Computed values

Ca2Pd3Ag in R-3m by r2SCAN => lattice parameter a 5.528 Å, c 13.22 Å, D_calc 7.223 g/cm^3, average nearest-neighbor distance ⟨dNN⟩ 2.878 Å
Co2HfGa in P4/mmm, ε_biax = +1.5% in the (001) plane by r2SCAN => lattice parameter a 4.091 Å, c 3.227 Å, D_calc 11.26 g/cm^3, average nearest-neighbor distance ⟨dNN⟩ 2.605 Å, d_min(Ga–first shell) 2.605 Å, largest Ga–ligand distance in the first coordination shell 2.893 Å
TiMo3Se2Te6 in P3m1, -1% uniaxial strain parallel to [1-100] by r2SCAN+rVV10 => lattice parameter a 3.504 Å, c 27.70 Å, D_calc 7.051 g/cm^3, average nearest-neighbor distance ⟨dNN⟩ 2.661 Å, d_min(Ti–first shell) 2.526 Å, largest Ti–ligand distance in the first coordination shell 2.781 Å
HfNbIn in I4mm by r2SCAN => lattice parameter a 3.565 Å, c 9.642 Å, D_calc 10.47 g/cm^3, average nearest-neighbor distance ⟨dNN⟩ 2.959 Å